Simulation summary

According to MACE-MPA-0 (machine-learned potential), AlGaScN3 (I4mm, no. 107) (+1.5% uniaxial strain along [110]) has an energy relative to the unstrained structure of 1.380 meV per atom and a uniaxial normal stress (compression negative) of 2.905 GPa. According to PET-OMat-S (machine-learned potential), MnRuCo2Pb2 (P-3m1) (+1.5% uniaxial strain along [1-100], other dimensions held) has an energy relative to the unstrained structure of 2.162 meV per atom and a uniaxial normal stress (compression negative) of 2.832 GPa. At the DFT-PBEsol level, Ti3Ba4O10 (Cmce, no. 64) (+2.4% uniaxial strain along [010], other dimensions held) shows an energy relative to the unstrained structure of 4.952 meV per atom and a uniaxial normal stress (compression negative) of 5.037 GPa. At the LAK level, beta-SnTe (+2% biaxial strain in the (001) plane, other dimensions held) shows an energy relative to the unstrained structure of 9.217 meV per atom and an average in-plane stress (tensile positive) of 1.828 GPa. According to DFT-PBEsol, Ni2PtCo2 (R-3m, no. 166) (-0.8% biaxial strain in the (0001) plane) (remark: doubtful) has an energy relative to the unstrained structure of 2.653 meV per atom. At the MACE-MPA-0+D3(BJ) (machine-learned potential) level, SnSiO4 (P21, no. 4) (+1% biaxial strain in the (001) plane) shows an energy relative to the unstrained structure of 0.402 meV per atom and an average in-plane stress (tensile positive) of 0.360 GPa. At the PET-OMat-S (machine-learned potential) level, MoNb2ZrN4 (Cm, no. 8) (+2% biaxial strain in the (100) plane) shows an energy relative to the unstrained structure of 12.02 meV per atom and an average in-plane stress (tensile positive) of 8.030 GPa. According to rev-vdW-DF2, SnPbO2 (P4mm, no. 99) (+1.2% biaxial strain in the (001) plane) has an energy relative to the unstrained structure of 2.117 meV per atom and an average in-plane stress (tensile positive) of 1.573 GPa.